Computed values

Bi3GaNd5 (space group P6_3/mcm), (0001)-oriented surface | r2SCAN+rVV10 | surface energy per unit area 1.1 J/m2
vanadia (space group Pmmn), (001)-oriented surface | r²SCAN | surface energy per unit area 0.1 J/m2
GdHg5 (space group P-62m), (11-20)-oriented surface | r²SCAN | surface energy per unit area 0.5 J/m2
Co2Fe5 (space group R-3m), (10-14)-oriented surface | r²SCAN | surface energy per unit area 2.8 J/m2
Bi4Pt3Te2 (space group P31m), (0001)-oriented surface | r2SCAN+D4 | surface energy per unit area 0.4 J/m2
Ba3Lu4O9 (space group R3), (10-17)-oriented surface | r²SCAN | surface energy per unit area 1.1 J/m2
CaCu2Sn2 (space group P4/nmm), (102) surface | r²SCAN | surface energy per unit area 0.8 J/m2
Hf4GaP (space group P4/mcc), (211) surface | r2SCAN+rVV10 | surface energy per unit area 2.3 J/m2
P4Se4 (space group P2_1/c), (001)-oriented surface | r2SCAN+rVV10 | surface energy per unit area 0.2 J/m2
B2MnMo2 (space group P4/mbm), (221)-oriented surface | r²SCAN | surface energy per unit area 3.3 J/m2
CuInS4Sn (space group P4_122), (211)-oriented surface | r2SCAN+rVV10 | surface energy per unit area 0.7 J/m2
YAg8Ga7O16 (space group P1), (-111) surface | r²SCAN (remark: may be polar) | surface energy per unit area 0.8 J/m2
Cu2OTi3 (space group P4_132), (210)-oriented surface | GGA-PBEsol | surface energy per unit area 2.2 J/m2
KSbTe2 (space group R-3m), (10-11)-oriented surface | r²SCAN | surface energy per unit area 0.2 J/m2
Cu4Se3Tl (space group P4/mmm), (001)-oriented surface | r²SCAN | surface energy per unit area 0.2 J/m2
AuRu2Y3 (space group P4/mmm), (001)-oriented surface | r²SCAN | surface energy per unit area 1.2 J/m2